Simulation summary

WC gives a (001)-oriented surface of Cu$_4$Ni$_4$Rh in I4/mmm (5.3 Å thick layer) a magnetic moment of 0.39 μ_B/atom. GGA-PBEsol predicts that a Ta$_{\mathrm{Ti}}$ center (next to 8 Ga and 4 Ti) in Ga$_5$Ti$_3$ in Pmmm (substituted fraction x = 1/12) has a substitutional energy of 0.59 eV. r2SCAN meta-GGA predicts that a neutral V$_{\mathrm{Ir}}$ center in IrNaS$_2$ in P$\bar{3}$m1 (relative to the pure elements, supercell of 36 atoms) has an energy of formation of 2.65 eV. optB86b-vdW predicts that a sheet of Mo3S5Te in Cm (1 layer) has a calculated lowest direct bandgap of 1.675 eV. GGA-PBEsol gives a neutral V$_{\mathrm{Si}}$ center in ZnZr$_2$Si in Amm2 (28-site supercell) a density of states N(E) averaged over approximately E$_F$ ± 0.4 eV of 0.790 states/eV per atom. r2SCAN meta-GGA predicts that a (010)-oriented surface of ordered Sn$_{0.25}$Ge$_{0.75}$ in Imm2 (13.7 Å slab, dangling bonds saturated with H) has a density of states N(E) averaged over approximately E$_F$ ± 0.2 eV of 0.022 states/eV per atom and an excess energy per unit surface area vs. the bulk and free H$_2$ molecules of 0.296 J/m². r2SCAN meta-GGA gives a Ni$_{\mathrm{Au}}$ center in SnAuMg$_2$ in P4/mmm (substituted fraction x = 1/8) a substitutional energy of 1.15 eV. r2SCAN meta-GGA predicts that a Si$_{\mathrm{As}}$ center (site 2 of 6) in AlIn$_6$As$_6$Sb in Cm (substituted fraction x = 1/18) has an a-axis lattice constant of 7.455 Å, a unit-cell parameter b of 4.303 Å, a lattice constant c of 24.98 Å, an average nearest-neighbor distance at the 4-coordinate dopant site of 2.568 Å and a change in average atomic volume of -0.484 %. r2SCAN meta-GGA predicts that a 2D slab of NiTeS in P3m1 (number of layers: 4) (remark: doubtful) has a work function of 4.50 eV. HISS+SOC gives a (10$\bar{1}$1)-oriented surface of tungsten dinitride in P6$_4$22 (11.9 Å thick layer) a calculated bandgap of 0.86 eV. GGA-PBEsol gives Ge substituting for Sn in Au3In3Sn in R-3 (1 in 4) a density of states N(E) averaged over approximately E$_F$ ± 0.4 eV of 0.382 states/eV per atom. DFT-LDA predicts that a (110)-oriented surface of rock-salt neptunium monosulfide (9.6 Å thick layer) has a density of states N(E) averaged over approximately E$_F$ ± 0.2 eV of 3.556 states/eV per atom, an electron spin polarization in an energy window around E$_F$ of 84.23 % and a largest atomic spin magnetic moment of 3.520 μB. GGA-PBEsol gives a neutral V$_{\mathrm{Cl}}$ center (next to 1 Cd and 2 Mg) in a sheet of Cd$_2$MgCl$_6$ (27-site supercell) (remark: doubtful) a CBM depth below vacuum of 4.47 eV. PET-MAD-S 1.6 (machine-learned potential) predicts that AlCuBaSi$_2$ in I$\bar{4}$m2 (remark: without LO-TO splitting) has a maximum zone-center phonon frequency (no LO-TO splitting) of 345 cm-1. EAM (force field) gives Au$_5$Co in P4/mmm a volume of 16.0 Å3/atom. r2SCAN meta-GGA gives TiNb2TaC4 in P4/mmm an a-axis lattice constant of 4.443 Å and a lattice constant c of 4.443 Å.